At the SevenNet-0 (machine-learned potential) level, BaAl2SnO6 in R32 shows a lowest optical-branch frequency at the BZ center (negative for an imaginary mode) of -213.2 cm-1.
According to PBE, Cs3YbF6 in Fm-3m has a lowest optical-branch frequency at the BZ center (negative for an imaginary mode) of -79.41 cm-1.
At the PBEsol level, D022 TaGa3 shows a lowest optical-branch frequency at the BZ center (negative for an imaginary mode) of 98.17 cm-1.
According to PET-MAD-S 1.6 (machine-learned potential), MgCdS2 in P4/mmm has a lowest optical-branch frequency at the BZ center (negative for an imaginary mode) of 89.77 cm-1.
According to PBEsol, TiRuIrAl in P4mm (+1.5% [001] uniaxial strain) has a lowest optical-branch frequency at the BZ center (negative for an imaginary mode) of 141.6 cm-1.
According to Stillinger-Weber (force field), Cd2Zn4S3Te3 in Cm has a lowest optical-branch frequency at the BZ center (negative for an imaginary mode) of 61.25 cm-1.
According to PBE, ReO3-type tungsten trioxide (biaxially strained by +0.75% in the (110) plane) has a lowest optical-branch frequency at the BZ center (negative for an imaginary mode) of -312.9 cm-1.
At the LDA level, NbSn2S6 in P-3m1 (P = 6 GPa) shows a lowest optical-branch frequency at the BZ center (negative for an imaginary mode) of 48.84 cm-1.